Simulation summary

PBEsol+DMFT predicts that FePdS2 in P-6m2 (-3% uniaxial strain along [0001]) has a largest lasting moment of a d shell in the paramagnet of 0.513 μB, a largest instantaneous moment of a d shell of 1.742 μB and a mass enhancement of the quasiparticles of 1.500.
PBEsol+DMFT predicts that C10H8Br2F2Sb2Ni in P-1 (on the lattice of C10H8Br2F2Sb2Pt) has a largest lasting moment of a d shell in the paramagnet of 1.057 μB and a largest instantaneous moment of a d shell of 1.318 μB.